At the r²SCAN+rVV10 level, monoclinic Cu2MnSnTeSe3 [Cm, No. 8] shows a Sn 5p electron count per atom (filled states) of 2.1, a Te 5s electron count per atom (filled states) of 1.8, a barycentre of the filled part of the Te 5s band referenced to the valence band edge E_v of -11.71 eV, a Te 5p electron count per atom (filled states) of 4.6, a barycentre of the filled part of the Te 5p band referenced to the valence band edge E_v of -3.16 eV and a Se 4p electron count per atom (filled states) of 4.8.
At the r2SCAN level, hexagonal V4GaSiC2 [P-6m2, No. 187] shows a bare plasma frequency ω_pl of 3.68 eV, an rms Fermi velocity ⟨v_F²⟩^(1/2) of 3.87 ×10⁵ m/s, a ρ_0λ product of 15.0 ×10⁻¹⁶ Ω m², a minimum plasma frequency of 1.67 eV, a maximum plasma energy ħω_p of 4.36 eV and a product of resistivity and electron mean free path along the most favourable axis of 11.0 ×10⁻¹⁶ Ω m².
According to r2SCAN, monoclinic Ta5Ru6Sn [P2/m, No. 10] has a reflectivity (450 nm) of 54 %, a reflectivity (550 nm) of 54 %, a reflectivity (633 nm) of 55 % and a reflectivity (650 nm) of 55 %.
According to r2SCAN, orthorhombic Pd2Cu3Au3 [Immm, No. 71] has a Pd 4d electron count per atom (filled states) of 9.4, an occupied Pd 4d band centre relative to E_F of -2.49 eV, a Cu 3d electron count per atom (filled states) of 9.8, an occupied Cu 3d band centre relative to E_F of -2.35 eV, an Au 5d electron count per atom (filled states) of 9.7 and an occupied Au 5d band centre relative to E_F of -4.65 eV.
According to r2SCAN, trigonal Fe2Si3 [P-3m1, No. 164] (remark: metallic, and in good metals electrons carry most of the heat) has a bulk modulus divided by modulus of rigidity of 1.91, a compressional wave velocity of 8.28 km s⁻¹, a v_t of 4.60 km s⁻¹, an average elastic wave velocity v_m of 5.12 km s⁻¹, a Debye temperature of 673 K and a κ_ph,min of 1.9 W/(m·K).
According to r²SCAN+rVV10, MnAl2Te4 [P-42m] has a Néel temperature of 27 K, a mean-field transition temperature T_MF of 35 K, a Θ_CW of -53 K and a magnon band width of 4.5 meV.
At the r2SCAN level, tetragonal SrAg2Se2 [I4/mmm, No. 139] shows a distance to the convex hull of 75 meV atom⁻¹, an E_coh per atom of 3.47 eV atom⁻¹ and a density ρ of 6.49 g cm⁻³.
According to HSE06, rhombohedral SrIrO3 [R-3c, No. 167] has a calculated direct gap E_g^dir of 0.59 eV.
At the r2SCAN level, tetragonal SrAu2GaGe [P4/nmm, No. 129] shows an Au 5d electron count per atom (filled states) of 9.6, an occupied Au 5d band centre relative to E_F of -5.09 eV, a Ga 4s electron count per atom (filled states) of 1.4, an occupied Ga 4s band centre relative to E_F of -6.32 eV, a Ga 4p electron count per atom (filled states) of 2.4 and an occupied Ga 4p band centre relative to E_F of -3.09 eV.
At the r²SCAN+rVV10 level, tetragonal InSn2Se4 [I-42d, No. 122] (remark: metallic, and in good metals electrons carry most of the heat) shows a bulk modulus divided by modulus of rigidity of 2.24, a compressional wave velocity of 3.21 km s⁻¹, a v_t of 1.70 km s⁻¹, an average elastic wave velocity v_m of 1.90 km s⁻¹, a Debye temperature of 186 K and a κ_ph,min of 0.40 W/(m·K).
At the r²SCAN+rVV10 level, triclinic IrTe8I5 [P-1, No. 2] shows a distance to the convex hull of 5 meV atom⁻¹, an E_coh per atom of 2.66 eV atom⁻¹, a density ρ of 6.11 g cm⁻³ and a formation energy per atom including spin-orbit coupling of -0.156 eV atom⁻¹.
According to r2SCAN, monoclinic In2Cr2TiS6 [C2/m, No. 12] has an average volume of indium atoms by Bader partitioning of 26.3 Å³, an average volume of chromium atoms by Bader partitioning of 9.7 Å³, an average volume of titanium atoms by Bader partitioning of 8.9 Å³ and an average volume of sulfur atoms by Bader partitioning of 24.9 Å³.
At the r2SCAN level, tetragonal CaCoRhSi2 [I-4m2, No. 119] shows a reflectivity (450 nm) of 41 %, a reflectivity (550 nm) of 46 %, a reflectivity (633 nm) of 45 % and a reflectivity (650 nm) of 47 %.
At the r2SCAN level, cubic Sr2CuTaO6 [Fm-3m, No. 225] shows a largest on-site spin moment (sphere-integrated) of 1.03 μB.
According to HSE06, monoclinic KLiN2H4S2O6 [P21, No. 4] has a calculated direct gap E_g^dir of 7.38 eV and a calculated energy gap including spin-orbit interaction of 7.30 eV.
According to r2SCAN, monoclinic Ti2RhIrSb2 [Pm, No. 6] has a valence-band hole effective mass at an angle of 9° to the reciprocal axis a* of 0.99 m_e and a hole mass m_h (⊥ to that direction) of 0.98 m_e.